DFT results

Formula; Symmetry; Method; Result
Zr5Rh4Pd; P4/mmm, tetragonal; r2SCAN meta-GGA; "electrons per atom (filled shells, Zr 4d) 2.9; band centre from the Fermi level (filled shells, Zr 4d) -2.93 eV; electrons per atom (filled shells, Rh 4d) 8.3; band centre from the Fermi level (filled shells, Rh 4d) -3.27 eV; electrons per atom (filled shells, Pd 4d) 9.2; band centre from the Fermi level (filled shells, Pd 4d) -3.83 eV"
LaSc2Cu6; P6/mmm, hexagonal; r2SCAN meta-GGA; states at the Fermi level 0.70 per eV per atom
K3Cr(O2)4; I-42m, tetragonal; r2SCAN meta-GGA; "mean Bader basin volume (K) 18.7 Å³; mean Bader basin volume (Cr) 6.3 Å³; mean Bader basin volume (O) 13.4 Å³"
Mg3SiO4F2 norbergite; -; r2SCAN meta-GGA; "electrons per atom (filled shells, Si 3p) 0.9; band centre from the valence band top (filled shells, Si 3p) -3.61 eV; electrons per atom (filled shells, O 2p) 5.3; band centre from the valence band top (filled shells, O 2p) -2.01 eV; electrons per atom (filled shells, F 2p) 5.8; band centre from the valence band top (filled shells, F 2p) -3.29 eV"
Ti6MnFe; I4/mmm, tetragonal; r2SCAN meta-GGA; "states at the Fermi level per eV per atom of its element (Ti 3d) 0.70; states at the Fermi level per eV per atom of its element (Mn 3d) 0.36; states at the Fermi level per eV per atom of its element (Fe 3d) 0.31"
NaCuAsO4; P21/c, monoclinic; r2SCAN+U; "nearest neighbours (As–O) 1.67 Å; nearest neighbours (Cu–O) 1.91 Å; nearest neighbours (Na–O) 2.31 Å"
Ca2Ag2Ga; C2/m, monoclinic; r2SCAN meta-GGA; "absorption of a small sphere in water (400 to 700 nm) 30 μm²/μm³; absorption of a small sphere in water (700 to 1350 nm) 5.2 μm²/μm³"
BaCaSnSb2; Cmc21, orthorhombic; r2SCAN + spin-orbit coupling; r2SCAN gap with the coupling 0.11 eV
Sr4SnSi3; Pmm2, orthorhombic; HSE06 hybrid DFT; computed band gap 0.00 eV
Sr3Zn3Al8; Immm; r2SCAN meta-GGA; "width of hyperbolic range 0.00 eV; mean interband ε2 from 800 to 2500 nm 45"
Tl3PaNp2S6; C2/m, monoclinic; r2SCAN+rVV10; formation energy -1.41 eV per atom
Pd6AuIn; P-6m2, hexagonal; r2SCAN meta-GGA; "elastic constant (C11) 217 GPa; elastic constant (C12) 167 GPa; elastic constant (C13) 119 GPa; elastic constant (C33) 266 GPa; elastic constant (C44) 32.3 GPa"